α-cristobalite SiO<sub>2</sub>(101) with a single-silanol density of 4.9 nm⁻², band of the bend of OH bonded to Si (mixed with the Si-O stretch of OH bonded to Si; motion of the slab's own bonds; the 3rd highest in wavenumber of 3 such; 3 modes per cell) at the reacting site after the step O-H* + RuCpEt(CO)2 → O-Ru(C5H5)(CO)2* + C2H6, cell covering 1.6 square nanometres | PBEsol (remark: such values missed their lab check in r2SCAN+rVV10; the product may have lower forms) | harmonic wavenumber (intensity-weighted mean): 882 cm-1
HfSiO4 (I41/amd), vanadium (V, which isn't a vacancy) on Si's site | DD-RSH-CAM (remark: this method missed its lab check on levels) | emission width at 300 K (hole capture at charge -1): 0.84 eV
the reaction WOF4* → WOF3* + F* on Si-terminated tetragonal WSi2(112) precovered with 14.5 F per nm², 1.24 nm² cell | harmonic transition-state theory on optB88-vdW//rev-vdW-DF2 (remark: the same calculation in rev-vdW-DF2 missed its lab check on clean surfaces' barriers; the surface itself rearranges; the layer has a lower arrangement that the search missed; the layer rearranges into a higher form than its reference, and a lower one may exist; may include a further rebuilding of the surface; may be too fast, as any rise to the separated fragments isn't counted) | log10 of the forward rate constant in s⁻¹ (200 °C): -9.1 | log10 of the forward rate constant in s⁻¹ (300 °C): -5.4 | log10 of the forward rate constant in s⁻¹ (400 °C): -2.9
CuAl<sub>2</sub> (I4/mcm, No. 140), interstitial H paired with Mn substituting for Cu, theta phase, supercell of 96 atoms when defect-free | RPBE on rescaled r2SCAN geometries (remark: not checked against measurements; the functionals find different magnetic states; only an order of magnitude, with no vibrational entropy) | log10 of the equilibrium pairing constant (the pairs' concentration over the product of the lone atoms', all per host atom, in dilute solution at 100 °C): 2.8 | log10 of the equilibrium pairing constant (the pairs' concentration over the product of the lone atoms', all per host atom, in dilute solution at 400 °C): 2.2
HI* → H* + I* on F-precovered Rh(111) (11.9 F/nm²), 1.01 nm² of surface per periodic cell | rev-vdW-DF2 (remark: this method missed its lab check on clean surfaces' barriers; any barrier to entering the layer is left out; no saddle, as the path falls straight to the products) | energy of the proposed path's top relative to the gas-phase reactant: -0.49 eV
an extra Fe atom in organosilicate glass (SiCOH) with two methyl groups to three Si, charge -1, mean over cells' lowest sites | r2SCAN (remark: the glass is a bond-switching model) | Bader charge of Fe: 0.48 e | net spin moment: 3 μB
Si(110), with one H on each top Si atom, etch step Cl(g) → Cl (on the site's own Si), with the surface's Si-Si parted (the first reaction of Cl• near the Si-Si chain bond of (*Si)(*SiH)2SiCl), 1.25 nm² cell | r2SCAN+rVV10 (remark: not checked against measurements; without the halogen atom's spin-orbit coupling) | reaction energy (from the separated reactants to the product): -1.73 eV
InGaZnO<sub>4</sub> (amorphous, 6.9 surface OH per nm²), surface Zn atom (bonded to 4 O; 2.6 Å below the adsorbate-free surface's top heavy atom) beside intact adsorbed (3-dimethylaminopropyl)dimethylindium, coverage 0.86 × 10¹⁴ cm⁻² | r2SCAN on r2SCAN+rVV10 geometries (remark: one small patch, and a learned potential made the glass; the surface is metastable, as it has a lower form; partly dissociated, with a bond stretched by over 18%; a bond of the surface opens) | Bader charge of Zn (ground state): 1.30 e | Bader charge of Zn (with the core hole, counting its charge): 1.90 e